{"compound": "4H-silicon carbide", "space_group": "P6_3mc, No. 186", "system": "Mg-Be pair (Mg(Si)–Be(Si)), 4H polytype, charge -2, on the Si site with 4 C at 1.88 to 1.89 Å, atom: Mg with 4 C at 2.07 to 2.18 Å, part of the defect", "method": "r2SCAN ΔSCF", "remark": "such values missed their lab check, which had only other elements; the ground state's spin is unsure; the frozen core may make Mg's shifts 10 to 20% too large; less sure, as charge may have moved towards the hole", "Mg 2p core-level binding energy shift relative to substitutional Mg on the Si site in charge state -2 [eV]": 0.62, "final-state contribution to the Mg 2p core-level shift relative to Mg on the Si site in charge state -2 [eV]": -0.13}